Calculated properties

- Pd in Fm-3m, face: (1 1 1): RPBE (remark: on (111)) potential of zero charge (RPBE) 0.37 V, electrochemical double layer capacitance per unit area at the RPBE level 12.6 μF/cm²
- BiGa3Te2 in I4/mmm, face: (1 1 0): RPBE (remark: on (110)) potential of zero charge (RPBE) -0.38 V, electrochemical double layer capacitance per unit area at the RPBE level 14.0 μF/cm²
- CoNi3Si4 in P21/m, face: (2 1 0): RPBE (remark: on (210)) potential of zero charge (RPBE) 0.12 V, electrochemical double layer capacitance per unit area at the RPBE level 16.8 μF/cm²
- ZnPbBiAs in R3m, face: (0 0 1): RPBE (remark: on (0001)) potential of zero charge (RPBE) -1.20 V, electrochemical double layer capacitance per unit area at the RPBE level 14.3 μF/cm²
- ZnSnBiSb in R3m, face: (1 0 4): RPBE (remark: on (10−14)) potential of zero charge (RPBE) -0.41 V, electrochemical double layer capacitance per unit area at the RPBE level 19.7 μF/cm²
- Ga2BiTe in P-3m1: RPBE (remark: on (0001)) potential of zero charge (RPBE) -0.58 V, electrochemical double layer capacitance per unit area at the RPBE level 9.4 μF/cm²
- BaNi2Cu3 in P6/mmm: RPBE (remark: on (11−21)) potential of zero charge (RPBE) -1.98 V, electrochemical double layer capacitance per unit area at the RPBE level 15.3 μF/cm²
- NaSn2S3 in Immm, face: (1 0 3): RPBE (remark: on (103)) potential of zero charge (RPBE) -0.63 V, electrochemical double layer capacitance per unit area at the RPBE level 11.9 μF/cm²